Simulation summary

formula; space group; functional; direct-transition absorption onset at α = 1 × 10⁴ cm⁻¹ [eV]; calculated optical absorption onset relative to E_g [eV]; direct-transition absorption onset at α = 10 × 10⁴ cm⁻¹ [eV]; 589 nm absorption coefficient due to k-conserving transitions [per μm]; ideal solar cell efficiency η (thickness L = 0.5 μm, direct absorption) [%]
Ca3(PO4)2; R-3m; r²SCAN shifted to the HSE06 gap; 7.75; 0.27; 7.93; 0.00; 0.0
AgSb(PO₄)₂; P-3; r²SCAN shifted to the HSE06 gap; 4.81; 0.66; 5.21; 0.00; 0.0
C₁₂H₂₂N₆O₁₀; P-1; r²SCAN+rVV10 shifted to the HSE06 gap; 4.72; 0.47; 5.53; 0.00; 0.0
yttrium oxysulphate (Y₂O₂(SO₄)); I-42m; r²SCAN shifted to the HSE06 gap; 7.22; 0.18; 7.39; 0.00; 0.0